Simulation summary

| Crystal | System | Functional | Remark | Result |
|---|---|---|---|---|
| amorphous Ga-Zn oxide (Ga:Zn = 2:1) | Ga atom (bonded to 4 O; 3.49 Å from the defect) at an O vacancy holding one H (charge -1; as H on metal; the missing O was bonded to 3 Ga; nearest metals Ga at 1.6 Å, Ga at 1.7 Å, Ga at 2.2 Å, Zn at 3.3 Å and Ga at 3.5 Å) | r2SCAN | such values missed their lab check; a learned potential made the glass; metals trap two of the electrons | gallium-71 quadrupolar coupling C_Q 30.6 MHz; asymmetry parameter η of the electric field gradient tensor 0.55 |
| amorphous Ga-Zn-O with Ga:Zn = 1:2 | Ga atom (bonded to 5 O; 2.62 Å from the defect) at interstitial H (charge +1; as a hydroxyl; nearest metals Zn at 2.3 Å, Zn at 2.5 Å, Ga at 2.6 Å, Zn at 2.8 Å and Ga at 2.9 Å) | r2SCAN | such values missed their lab check; a learned potential made the glass; includes a lasting rearrangement of the glass; the sign means little, as η is near 1 | gallium-71 quadrupolar coupling C_Q 10.8 MHz; asymmetry parameter η of the electric field gradient tensor 0.91 |
| amorphous In-Ga-Zn oxide (In:Ga:Zn = 3:2:1) | Ga atom (bonded to 5 O at 1.87 to 2.05 Å), defect-free, quenched sample 7 | r2SCAN | such values missed their lab check; a learned potential made the glass | gallium-71 quadrupolar coupling C_Q -15.3 MHz; asymmetry parameter η of the electric field gradient tensor 0.89 |
| amorphous indium gallium zinc oxide with an atomic ratio of In:Ga:Zn = 1:4:1 | Ga atom (bonded to 4 O at 1.81 to 1.89 Å) (the highest in coupling of 4 such), melt-quench model no. 3, without defects | HSE06 on r2SCAN geometries | such values missed their lab check; a learned potential made the glass | gallium-71 quadrupolar coupling C_Q 23.5 MHz |